First-principles data

## Ba2Ni2SnP (space group Cmc21)
r²SCAN results
atomic volume: 25.9 Å³ per atom

## Co2Ir (space group P-3m1)
r²SCAN results
atomic volume: 12.2 Å³ per atom

## ScCu4Zn (space group F-43m)
r²SCAN results
atomic volume: 13.5 Å³ per atom

## ordered In0.5Ga0.5Te (space group P2/m)
r2SCAN+rVV10 results
atomic volume: 34.1 Å³ per atom

## Hf2N2Po (space group C2/c), (100) surface
r²SCAN results
ionization potential: 5.35 eV

## KScGeO4 (space group Pnma)
r2SCAN+rVV10 results
formation energy per atom: -2.60 eV per atom

## Ca4ZrN4 (space group I4/m)
r2SCANh results
atomic volume: 17.4 Å³ per atom

## Cs2NaCeF6 elpasolite, vacancy: Na
r2SCAN, with the LDA for the positron, unrelaxed results
positron lifetime τv with a vacancy on the Na site: 235 ps

## WN2 (space group P6422), gap: own, wavelength: 1000, thickness: 500
r2SCAN with independent particles and r2SCANh's gap results
polarization anisotropy of the absorption onset: 0.07 eV
α at λ = 1000 nm: 0.00 per μm
photovoltaic efficiency limit for an absorber thickness of 500 nm: 20.9 %
ε∞ (IPA): 8.07

## stishovite (SiO2) (space group P42/mnm)
r²SCAN results
net magnetization: 0.00 Bohr magnetons per atom

## Fe7Au2Al (space group Pmma), (001) surface, slab: large
r²SCAN results
E_ads(F) from r2SCAN: 0.55 eV

## Nd2GeS (space group C2/c), neutral S vacancy, S-rich
r2SCAN+rVV10 results
defect formation energy: 5.22 eV

## LaCuGeO (1 0 2) surface (space group P4/nmm)
PET-MAD, on structures that it relaxed and DFT didn't results
remark: on (102), nearest to La and O
MLIP energy of adjacent coadsorbed NH3 fragments (MLIP-relaxed structures): -0.28 eV

## Bi3ScS6 (space group P21/c)
DD-r2SCANH with spin-orbit coupling results
minimum direct energy gap less the fundamental gap with the dielectric-dependent hybrid DD-r²SCANH: 0.20 eV

## HfNb3Ge4Sb3Te (space group P4mm)
r²SCAN results
formation energy per atom: -0.43 eV per atom

## Y6Hf12Ga4N9 (space group P-1)
r²SCAN results
theoretical E_gap: 0.00 eV